[r2SCAN meta-GGA] amorphous InGaZnO4 quenched at 270 K/ps, O atom (bonded to 2 In and 1 Zn; to 2 In and 1 Ga without the defect; 2.59 Å from the defect) at an O vacancy holding one H (charge -1; as H on metal; the missing O was bonded to 2 In and 1 Ga; nearest metals Zn at 1.7 Å, In at 2.0 Å, In at 2.5 Å, Zn at 3.0 Å and Ga at 3.5 Å) (remark: such values missed their lab check; a learned potential made the glass; it may ionize in a larger cell; metals trap two of the electrons, and in HSE06 such forms are almost never as stable as charge +1; the sign means little, as η is near 1): ¹⁷O C_Q = -2.26 MHz, EFG asymmetry parameter η = 0.93